Computed values

Nd3MgO (Pm-3m, #221) by r2SCAN+rVV10 -> enthalpy of formation -1.33 eV per atom
Fe6Ga2B (P-62m, #189) by r²SCAN -> enthalpy of formation -0.14 eV per atom